First-principles data

Within LDA, CaMgVI6 in P312 (remark: doubtful: it includes the strain energy of another functional's geometry) is found to have an alloy formation enthalpy from the P-31m parent compounds Mg2VI6 and Ca2VI6 of 2.498 meV atom⁻¹.